First-principles data

Calculations on La6PSe2S3 (C2/m) with r2SCAN+rVV10 yield a V/N of 26.6 Å³/atom.